Calculated properties

When the recoil ejection of H from the surface of Si(100)-(2×1), with one OH and one H on each dimer, and every OH on the same side of the row (outermost H atom with 1 H-O bond to the surface, recoil along the outward surface normal, 1.18 nm² cell, 0 K) is calculated with DFT (r2SCAN) (remark: this method missed its lab check on differences between elements' cohesive energies), the unrelaxed binding energy of H (cost of removal as a neutral atom, all atoms fixed) is 4.58 eV.